DFT results

With r²SCAN, we obtain for Au3In2Ga2 (C2/m) an ω_p of 5.99 eV, a v_F,rms of 9.34 ×10⁵ m/s, a figure of merit ρ_0λ of 13.6 ×10⁻¹⁶ Ω m², a ħω_p,min of 5.04 eV, a Drude plasma energy (maximum over directions) of 6.87 eV and a ρλ product along the best axis of 10.6 ×10⁻¹⁶ Ω m².
Calculations on LaCuAuGa2 (Imm2) with r²SCAN yield an ω_p of 4.93 eV, a v_F,rms of 5.66 ×10⁵ m/s, a figure of merit ρ_0λ of 12.7 ×10⁻¹⁶ Ω m², a ħω_p,min of 4.47 eV, a Drude plasma energy (maximum over directions) of 5.30 eV and a ρλ product along the best axis of 11.2 ×10⁻¹⁶ Ω m².
With r²SCAN, we obtain for cubic perovskite BaRuO3 (Pm-3m) an ω_p of 4.20 eV, a v_F,rms of 5.96 ×10⁵ m/s, a figure of merit ρ_0λ of 16.8 ×10⁻¹⁶ Ω m² and a current spin polarization of -43 %.
With r²SCAN, we obtain for Rb4CePa3O12 (Im-3m) an ω_p of 2.00 eV, a v_F,rms of 2.61 ×10⁵ m/s and a figure of merit ρ_0λ of 35.3 ×10⁻¹⁶ Ω m².
With r²SCAN, we obtain for NiRhAs4 (P21/c) an ω_p of 3.22 eV, a v_F,rms of 4.19 ×10⁵ m/s, a figure of merit ρ_0λ of 21.9 ×10⁻¹⁶ Ω m², a ħω_p,min of 2.85 eV, a Drude plasma energy (maximum over directions) of 3.60 eV and a ρλ product along the best axis of 17.6 ×10⁻¹⁶ Ω m².
Calculations on RuBr3 (P63/mcm) with r²SCAN+rVV10 yield an ω_p of 1.95 eV, a v_F,rms of 2.45 ×10⁵ m/s, a figure of merit ρ_0λ of 36.6 ×10⁻¹⁶ Ω m², a ħω_p,min of 0.88 eV, a Drude plasma energy (maximum over directions) of 3.14 eV and a ρλ product along the best axis of 16.3 ×10⁻¹⁶ Ω m².
With r²SCAN, we obtain for Cu3Zn7 (C2/m) an ω_p of 9.09 eV, a v_F,rms of 14.1 ×10⁵ m/s, a figure of merit ρ_0λ of 8.60 ×10⁻¹⁶ Ω m², a ħω_p,min of 8.86 eV, a Drude plasma energy (maximum over directions) of 9.22 eV and a ρλ product along the best axis of 8.30 ×10⁻¹⁶ Ω m².
With r²SCAN, we obtain for MgCu4Ge (F-43m) an ω_p of 3.80 eV, a v_F,rms of 7.61 ×10⁵ m/s and a figure of merit ρ_0λ of 26.8 ×10⁻¹⁶ Ω m².
Calculations on Ca2IrZn3Ge4 (P-4m2) with r²SCAN yield an ω_p of 5.04 eV, a v_F,rms of 7.13 ×10⁵ m/s, a figure of merit ρ_0λ of 15.3 ×10⁻¹⁶ Ω m², a ħω_p,min of 3.51 eV, a Drude plasma energy (maximum over directions) of 5.66 eV and a ρλ product along the best axis of 12.8 ×10⁻¹⁶ Ω m².
Calculations on La6InGa (P4/mmm) with r²SCAN yield an ω_p of 3.56 eV, a v_F,rms of 3.45 ×10⁵ m/s, a figure of merit ρ_0λ of 14.7 ×10⁻¹⁶ Ω m², a ħω_p,min of 3.56 eV, a Drude plasma energy (maximum over directions) of 3.57 eV and a ρλ product along the best axis of 14.6 ×10⁻¹⁶ Ω m².
With r²SCAN, we obtain for TiV2Ir5 (Pbam) an ω_p of 3.11 eV, a v_F,rms of 2.76 ×10⁵ m/s, a figure of merit ρ_0λ of 15.9 ×10⁻¹⁶ Ω m², a ħω_p,min of 2.51 eV, a Drude plasma energy (maximum over directions) of 3.53 eV and a ρλ product along the best axis of 12.4 ×10⁻¹⁶ Ω m².
With r²SCAN, we obtain for Li4Au2CdAl (P-4m2) an ω_p of 6.38 eV, a v_F,rms of 8.92 ×10⁵ m/s, a figure of merit ρ_0λ of 11.2 ×10⁻¹⁶ Ω m², a ħω_p,min of 5.95 eV, a Drude plasma energy (maximum over directions) of 6.58 eV and a ρλ product along the best axis of 10.4 ×10⁻¹⁶ Ω m².
Calculations on Ba2Sc2Sb2As (I4/mmm) with r²SCAN+rVV10 yield an ω_p of 1.97 eV, a v_F,rms of 2.26 ×10⁵ m/s, a figure of merit ρ_0λ of 34.4 ×10⁻¹⁶ Ω m², a ħω_p,min of 1.23 eV, a Drude plasma energy (maximum over directions) of 2.25 eV and a ρλ product along the best axis of 28.0 ×10⁻¹⁶ Ω m².
Calculations on Mg7Zn3 (P63mc) with r²SCAN yield an ω_p of 4.46 eV, a v_F,rms of 6.74 ×10⁵ m/s, a figure of merit ρ_0λ of 17.8 ×10⁻¹⁶ Ω m², a ħω_p,min of 4.31 eV, a Drude plasma energy (maximum over directions) of 4.75 eV and a ρλ product along the best axis of 15.7 ×10⁻¹⁶ Ω m².
Calculations on Sr3Au2In3 (Cmcm) with r²SCAN yield an ω_p of 2.98 eV, a v_F,rms of 3.73 ×10⁵ m/s, a figure of merit ρ_0λ of 23.8 ×10⁻¹⁶ Ω m², a ħω_p,min of 2.15 eV, a Drude plasma energy (maximum over directions) of 3.61 eV and a ρλ product along the best axis of 17.6 ×10⁻¹⁶ Ω m².
With r²SCAN, we obtain for W2RhPt (Pmm2) an ω_p of 5.70 eV, a v_F,rms of 6.34 ×10⁵ m/s, a figure of merit ρ_0λ of 9.77 ×10⁻¹⁶ Ω m², a ħω_p,min of 4.34 eV, a Drude plasma energy (maximum over directions) of 6.86 eV and a ρλ product along the best axis of 7.24 ×10⁻¹⁶ Ω m².
With r²SCAN, we obtain for Ca2Pt4SnSi3 (P-4m2) an ω_p of 4.74 eV, a v_F,rms of 6.53 ×10⁵ m/s, a figure of merit ρ_0λ of 14.7 ×10⁻¹⁶ Ω m², a ħω_p,min of 2.16 eV, a Drude plasma energy (maximum over directions) of 5.60 eV and a ρλ product along the best axis of 10.5 ×10⁻¹⁶ Ω m².
Calculations on perovskite-type LuRh3B with r²SCAN yield an ω_p of 3.48 eV, a v_F,rms of 3.21 ×10⁵ m/s, a figure of merit ρ_0λ of 14.2 ×10⁻¹⁶ Ω m² and a current spin polarization of -27 %.
Calculations on NiPd (R-3m) with r²SCAN yield an ω_p of 6.32 eV, a v_F,rms of 6.46 ×10⁵ m/s, a figure of merit ρ_0λ of 9.52 ×10⁻¹⁶ Ω m², a ħω_p,min of 5.38 eV, a Drude plasma energy (maximum over directions) of 6.74 eV and a ρλ product along the best axis of 8.36 ×10⁻¹⁶ Ω m².
With r²SCAN, we obtain for Ca3Ag5Al6 (Pmmn) an ω_p of 4.05 eV, a v_F,rms of 5.79 ×10⁵ m/s, a figure of merit ρ_0λ of 18.6 ×10⁻¹⁶ Ω m², a ħω_p,min of 2.69 eV, a Drude plasma energy (maximum over directions) of 5.14 eV and a ρλ product along the best axis of 11.8 ×10⁻¹⁶ Ω m².
Calculations on IrAgZn4 (C2/m) with r²SCAN yield an ω_p of 6.28 eV, a v_F,rms of 8.68 ×10⁵ m/s, a figure of merit ρ_0λ of 11.2 ×10⁻¹⁶ Ω m², a ħω_p,min of 5.75 eV, a Drude plasma energy (maximum over directions) of 6.74 eV and a ρλ product along the best axis of 9.91 ×10⁻¹⁶ Ω m².
With r²SCAN, we obtain for Co2PtTe4 (Fd-3m) an ω_p of 2.78 eV, a v_F,rms of 4.57 ×10⁵ m/s and a figure of merit ρ_0λ of 32.8 ×10⁻¹⁶ Ω m².
With r²SCAN+rVV10, we obtain for Ag5AuTe6 (P-1) an ω_p of 3.51 eV, a v_F,rms of 6.13 ×10⁵ m/s, a figure of merit ρ_0λ of 26.2 ×10⁻¹⁶ Ω m², a ħω_p,min of 2.10 eV, a Drude plasma energy (maximum over directions) of 5.12 eV and a ρλ product along the best axis of 13.1 ×10⁻¹⁶ Ω m².
Calculations on NaIr2Ga2 (P4/mbm) with r²SCAN yield an ω_p of 4.09 eV, a v_F,rms of 6.83 ×10⁵ m/s, a figure of merit ρ_0λ of 20.8 ×10⁻¹⁶ Ω m², a ħω_p,min of 3.95 eV, a Drude plasma energy (maximum over directions) of 4.36 eV and a ρλ product along the best axis of 16.8 ×10⁻¹⁶ Ω m².